{"compound": "Pt3AgCu8", "space_group": "Pmmm, #47", "system": "iron atom occupying a platinum lattice site (next to 12 Cu), 1 out of 12", "method": "DFT (r2SCAN)", "N(E) within ~0.4 eV of EF [states/eV per atom]": 0.406, "near-EF spin polarization [%]": -14.42, "total magnetization of the cell [μB]": 3.686, "maximum local spin moment [μB]": 3.258}